With transition-state theory on optB88-vdW//r²SCAN+rVV10, we obtain for the reaction [C4H9S]* + GaMe3 → Me* + [C4H9S]GaMe2 (GaMe3 = trimethylgallium) at a full inhibitor layer of butanethiol (bound by BuSH + OH* → C4H9S* + H2O; 3.3 per nm²) on amorphous HfO2 with 6.7×10¹⁴ OH/cm² (10 Pa gas pressure, 1.19 nm² cell) (remark: not checked against measurements; from a constrained structure, not a true saddle; one patch of a glass that a learned potential made; the products lie above the transition state; with estimated vibrations) a log10 of the net rate per site in s⁻¹, ignoring competing reactions (150 °C) of -5.2, a log10 of the net rate per site in s⁻¹, ignoring competing reactions (250 °C) of -4.7 and a log10 of the net rate per site in s⁻¹, ignoring competing reactions (350 °C) of -4.3.

Calculations on the reaction [C6H5O]* + Ru(tmm)(CO)3 → [C6H5O]Ru(tmm)(CO)2* + CO (Ru(tmm)(CO)3 = tricarbonyl(trimethylenemethane)ruthenium) at a full inhibitor layer of phenol (bound by phenol → C6H5O* + ½ H2; 5.6 per nm²), less one molecule per cell, on bare TiN(100) slab (10 Pa gas pressure, 1.78 nm² cell) with transition-state theory on r²SCAN+rVV10 (remark: not checked against measurements; from a constrained structure, not a true saddle; the final products' energy is unknown; with estimated vibrations) yield a log10 of the net rate per site in s⁻¹, ignoring competing reactions (150 °C) of -80.6, a log10 of the net rate per site in s⁻¹, ignoring competing reactions (250 °C) of -65.6 and a log10 of the net rate per site in s⁻¹, ignoring competing reactions (350 °C) of -55.5.

With transition-state theory on ωB97M-V//r²SCAN+rVV10, we obtain for the reaction O-H* + Y(MeCp)3 → O-Y(MeCp)2* + MeCpH (Y(MeCp)3 = tris(methylcyclopentadienyl)yttrium) on amorphous SiO2 with 4.1×10¹⁴ OH/cm² (10 Pa gas pressure, 1.45 nm² cell) (remark: not checked against measurements; one patch of a glass that a learned potential made; the slab has a lower form) a Arrhenius activation energy of desorption of the gaseous product (250 °C) of 0.84 eV and a log10 of the rate constant of desorption of the gaseous product in s⁻¹ (250 °C) of 9.5.

Calculations on the reaction MoO2(acac)2 → C10H13MoO6* + H* (by C-H scission; MoO2(acac)2 = bis(acetylacetonato)dioxomolybdenum) at a full inhibitor layer of acetylacetone (enol) (bound by Hacac → C5H7O2* + ½ H2; 2.7 per nm²) on clean W(110) (10 Pa gas pressure, 1.48 nm² cell) with transition-state theory on rev-vdW-DF2//r²SCAN+rVV10 (remark: not checked against measurements; assumes that the H is carried off; with estimated vibrations) yield a log10 of the net rate per site in s⁻¹, ignoring competing reactions (150 °C) of -12.7, a log10 of the net rate per site in s⁻¹, ignoring competing reactions (250 °C) of -11.4 and a log10 of the net rate per site in s⁻¹, ignoring competing reactions (350 °C) of -10.5.

Calculations on the reaction Mo(NtBu)2(NMe2)2 → C12H29MoN4* + H* (by C-H scission; Mo(NtBu)2(NMe2)2 = bis(tert-butylimido)bis(dimethylamido)molybdenum) on clean Cu(111) (10 Pa gas pressure, 1.48 nm² cell) with transition-state theory on optB88-vdW//r²SCAN+rVV10 (remark: r2SCAN+rVV10 missed its lab check on sticking probabilities; assumes that the H is carried off) yield a log10 of the net rate per site in s⁻¹, ignoring competing reactions (150 °C) of 0.3, a log10 of the net rate per site in s⁻¹, ignoring competing reactions (250 °C) of -0.7, a log10 of the net rate per site in s⁻¹, ignoring competing reactions (350 °C) of -1.3 and a log10 of the net rate per site in s⁻¹, ignoring competing reactions (450 °C) of -1.7.

Calculations on the reaction Ru(EtCp)2 → C14H17Ru* + H* (by C-H scission; Ru(EtCp)2 = bis(ethylcyclopentadienyl)ruthenium) at a full inhibitor layer of benzoic acid (bound by PhCOOH → C7H5O2* + ½ H2; 1.9 per nm²), less one molecule per cell, on bare Ru(0001) (1.57 nm² cell, gas at 10 Pa) with transition-state theory on optB88-vdW//r²SCAN+rVV10 (remark: not checked against measurements; an unconfirmed saddle; no path to this product was searched; the inhibitors move aside, over an unknown barrier; with estimated vibrations) yield a log10 of the net rate per site in s⁻¹, ignoring competing reactions (150 °C) of 0.1, a log10 of the net rate per site in s⁻¹, ignoring competing reactions (250 °C) of 2.5 and a log10 of the net rate per site in s⁻¹, ignoring competing reactions (350 °C) of 3.9.